Calculated properties

1. amino-functionalized (001) facet of monoclinic-phase HfO2, carrying 3.8 NH2 bridges and 3.8 OH bridges per nm², surface Hf atom (bonded to 5 O and N, and to P of the adsorbate; 1.3 Å below the adsorbate-free surface's top heavy atom) beside intact adsorbed PH3, adsorbed at an areal density of 0.95/nm²: HSE06 ΔSCF on r2SCAN+rVV10 geometries (remark: its lab check passed, but had no case like this; the surface is metastable, as it has a lower form; less sure for a transition metal in a compound) core-level Hf 4f7/2 binding-energy shift (relative to the substrate's own line) -0.23 eV